Computed values

1. Ru(10-10) slab, initially bare, with Cl surface coverage of 1.1 atoms per square nanometre, cell area 0.92 nm²: r2SCAN+rVV10 (remark: its electronic state is in doubt; r2SCAN+rVV10's magnetism here may be an artefact) mean atoms-in-molecules (AIM) charge by Bader partitioning for added Cl with Ru coordination number 2 -0.49 e, mean Cl-Ru bond length for added Cl bonded to 2 Ru 2.398 Å
2. H2SO4 attack on a Si(OSiH3)2F-OSiH3 cluster representing SiO2 with Si–O bond rupture in aqueous medium, with 3 extra water molecules treated explicitly, 1 mol L⁻¹ preassembled etchant, via an associative pathway: PBE0-D3(BJ)/SMD//B3LYP-D4 (remark: this method missed its lab check; the change with temperature is unreliable) log10 of the per-bond transition state theory rate in s⁻¹ at 80 °C with 1 M preformed etchant complex -0.2, log10 of the per-bond transition state theory rate in s⁻¹ at 160 °C with 1 M preformed etchant complex 0.3
3. HfO2 [Pca21], C at the O position paired with Ti at the Hf position, charge -1, spin 1/2, on the O site with 3 Hf at a mean 2.10 Å, about C1 symmetry, nucleus: O with 2 Hf at 2.02 to 2.12 Å and 1 Ti at 2.10 Å, 2.66 Å from the atom with the most spin: HSE06 (remark: this charge is never the stable one; the electron may be partly the host's own) ¹⁷O Fermi contact term -10.3 MHz, ¹⁷O anisotropic HFCC A_aniso (A∥ = A_iso + 2A_aniso) -5.94 MHz, oxygen-17 quadrupole coupling constant (QCC) 1.92 MHz, electric field gradient asymmetry parameter 0.71, N↑ − N↓ in the atom's Voronoi cell 0.036 electrons, s-orbital spin population in the atom's PAW sphere 0.001 electrons
4. substitutionally Si-doped InAlP2 (P-4m2, 6.25% of P sites, 1.4×10²¹ cm⁻³), neutral dopants arranged periodically in an ordered alloy, fixed undoped r2SCAN cell, without spin-orbit interaction: HSE06 on r2SCAN geometries (remark: not checked against measurements; its carriers are neither clearly free nor bound) CBM energy of the doped crystal relative to the pristine CBM, after alignment at the host cores 0.031 eV, Bloch character retained by the conduction band edge 99 %, Si contribution to the conduction band minimum 1.2 %
5. α-cristobalite SiO2(101) surface with 4.9 single silanol groups/nm², reaction Ga-O-H* + GaMe3 → Ga-O-GaMe2* + CH4 (next cycle's ligand exchange; following O-H* + GaMe3 → O-GaMe2* + CH4 and then O-GaMe2* + H2O → O-GaMe(OH)* + CH4 and then O-GaMe(OH)* + H2O → O-Ga(OH)2* + CH4; the grafted Ga is bonded to one O and one OH of the surface), simulation cell of area 1.63 nm²: HSE06-D3(BJ)//r2SCAN+rVV10 (remark: r2SCAN+rVV10 missed its lab check on barriers; a higher saddle may lie on the way; a lower path may exist; the starting surface has a lower form) E_act (adsorbed reactants → TS) 1.09 eV, barrier height measured from the separated reactants 0.16 eV, backward activation energy from the adsorbed product complex 1.52 eV
6. S diffusion along the coincident-site Cu(111)/TaN(0001) heterointerface (Ta-terminated, WC-type TaN), coincidence-site match of 4:3 surface cells, θ = 30°, TaN strain -0.6%, -0.6%: RPBE (remark: the same calculation in r2SCAN missed its lab check; an idealized interface; may depend on the cell's width) activation energy for migration of the S–vacancy pair on Cu sites along [-101] 0.63 eV, activation energy for migration of the S–vacancy pair on Cu sites along [1-21] 0.63 eV
7. amorphous-phase In2O3, O atom (of a hydroxyl; neighbours In at 2.19 Å (which has 6 O), In at 2.32 Å (6 O), In at 2.43 Å (7 O); H at 0.976 Å; 0.98 Å from the defect) at interstitial H (charge +1; as a hydroxyl; nearest metals In at 2.4 Å, In at 2.7 Å, In at 2.7 Å, In at 2.8 Å and In at 2.8 Å): r2SCAN (remark: not checked against measurements; a learned potential made the glass; without the cell's charged background, about 0.2 eV higher per unit of positive charge; with the core hole its sign may differ) O 1s XPS binding energy shift (initial-state approximation) referenced to the mean of all O sites in the defect-free film 0.65 eV, O 1s BE shift (initial state only, same atom, defective minus pristine) 1.10 eV
8. hydroxylated (0001) slab of hexagonal La2O3 (OH coverage: 10.0 nm⁻²), Cl atom (in Cl3Zr; bonded to Zr) of the adsorbed product of the step O-H* + ZrCl4 → O-ZrCl3* + HCl, adsorbate coverage of 0.83 per nm²: HSE06 ΔSCF on r2SCAN+rVV10 geometries (remark: not checked against measurements; one of several forms of this termination; the surface is metastable, as it has a lower form; the product may have lower forms; a little less sure, as it converged slowly) Cl 2p3/2 BE shift (reference: Cl attached to Zr in ZrCl4 vapor) -4.10 eV
9. a Si dangling bond (backed by three O) near the interface of SiO2 on Si0.75Ge0.25(001) strained to Si, 3.6 Å into the amorphous SiO2 from interface 2, total charge 0, reaction: Si• + H2O → Si-OH + H: HISS (remark: one path at one site in one model; the bonds that change differ from those named; the released atom ends up bonded, not free; not checked against measurements) ETS − E(DB⁰) − E(H2O, gas) 0.46 eV, energy of the final state with respect to the neutral dangling bond plus free H2O -1.71 eV
10. dimethylamine adsorbed on clean TiC(100), adsorbed without dissociation, 0.82/nm²: r2SCAN+rVV10 net QTAIM charge of the adsorbate 0.01 e, Φ(with adsorbate) − Φ(without adsorbate) -0.67 eV
11. ZnTe [F-43m], B on Zn's site, charge +1: r2SCAN B–Te distance to the 4 nearest Te neighbors 2.35 Å, B–Te bond-stretching force constant (4 nearest Te neighbours) 3.4 eV/Å²
12. tetragonal rutile SnO2, Nb at the Sn position, minimum-energy configuration at every charge state: r2SCAN (remark: not checked against measurements) minimum principal component of the elastic dipole tensor, charge state +1, Fermi level at the valence band maximum (positive for expansion) -4.9 eV, middle eigenvalue of the elastic dipole tensor, charge state +1, EF at the valence band maximum (positive for lattice expansion) -3.6 eV, highest principal component of the elastic dipole tensor, P_max (charge state +1, Fermi level at the valence band maximum, positive for expansion of the host) -0.5 eV